First-principles data

Ta2W3Ni4 [No. 107]
functional: r²SCAN
shear modulus: 109 GPa
Young's modulus: 287 GPa

BeGa2O4 [No. 148]
functional: r²SCAN+rVV10
shear modulus: 57 GPa
Young's modulus: 152 GPa

Zn3BeSe4 [P-43m]
functional: r²SCAN
shear modulus: 35 GPa
Young's modulus: 89 GPa

orthorhombic PdS2 [Pbca]
functional: r²SCAN+rVV10
shear modulus: 27 GPa
Young's modulus: 69 GPa

Ni2SnO4 [No. 227]
functional: r²SCAN+U+rVV10
shear modulus: 58 GPa
Young's modulus: 158 GPa

Sc2WRu5B2 [No. 127]
functional: r²SCAN
shear modulus: 123 GPa
Young's modulus: 317 GPa

InAl(PO4)2 [No. 12]
functional: r²SCAN
shear modulus: 80 GPa
Young's modulus: 195 GPa

Sr3LaAs2Te [No. 5]
functional: r²SCAN
shear modulus: 24 GPa
Young's modulus: 59 GPa

Y2Pd5Si2 [No. 123]
functional: r²SCAN
shear modulus: 57 GPa
Young's modulus: 150 GPa

CsScZr2SbTe [P4mm]
functional: r²SCAN
shear modulus: 30 GPa
Young's modulus: 75 GPa

Cs3RbPtTe [Pmc21]
functional: r²SCAN+rVV10
shear modulus: 6 GPa
Young's modulus: 15 GPa

Ca3Y2Hf7Al2Te5 [No. 139]
functional: GGA-PBEsol
shear modulus: 38 GPa
Young's modulus: 97 GPa

LaTaNi2Si2 [No. 194]
functional: r²SCAN
shear modulus: 74 GPa
Young's modulus: 188 GPa

PdO2 [Pnma]
functional: r²SCAN+rVV10
shear modulus: 56 GPa
Young's modulus: 145 GPa

WOsB4 [Pmmn]
functional: r²SCAN
shear modulus: 275 GPa
Young's modulus: 648 GPa

Li5CuSi3O9 [P21]
functional: r²SCAN
shear modulus: 49 GPa
Young's modulus: 120 GPa

NiAs-type IrSn
functional: r²SCAN
shear modulus: 63 GPa
Young's modulus: 169 GPa

IrGa2 [No. 225]
functional: r²SCAN
shear modulus: 29 GPa
Young's modulus: 82 GPa

BiMg2O3(OH)3 [No. 8]
functional: r²SCAN+rVV10
shear modulus: 37.9 GPa
Young's modulus: 99.4 GPa

Cs2LiMgAsTe [No. 11]
functional: r²SCAN+rVV10
shear modulus: 13 GPa
Young's modulus: 33 GPa

Pt5Cd3 [I4/mmm]
functional: r²SCAN
shear modulus: 58 GPa
Young's modulus: 158 GPa

La2Gd4O9 [C2/m]
functional: r²SCAN
shear modulus: 52 GPa
Young's modulus: 139 GPa

CsMg2RhTa3O11(OH) [No. 2]
functional: r²SCAN
shear modulus: 33 GPa
Young's modulus: 90 GPa

Mg2MoO4 [No. 227]
functional: r²SCAN+U
shear modulus: 61 GPa
Young's modulus: 163 GPa

CrO(PO4) [No. 85]
functional: r²SCAN
shear modulus: 35 GPa
Young's modulus: 80 GPa

Sc2Hf5S13 [No. 146]
functional: r²SCAN+rVV10
shear modulus: 28 GPa
Young's modulus: 69 GPa

Mg3Cu2 [No. 213]
functional: r²SCAN
shear modulus: 34 GPa
Young's modulus: 89 GPa

Li2Sr2Mg2SiTe3 [No. 164]
functional: r²SCAN
shear modulus: 27 GPa
Young's modulus: 66 GPa

PbZnO2 [No. 152]
functional: r²SCAN
shear modulus: 27 GPa
Young's modulus: 71 GPa

LiAl5Sb4Te2 [C2]
functional: r²SCAN
shear modulus: 25 GPa
Young's modulus: 63 GPa

ZnAlAsS [Pmn21]
functional: r²SCAN
shear modulus: 39 GPa
Young's modulus: 100 GPa

Ba18NiHf8O36 [I4/mmm]
functional: r²SCAN+U
shear modulus: 61 GPa
Young's modulus: 156 GPa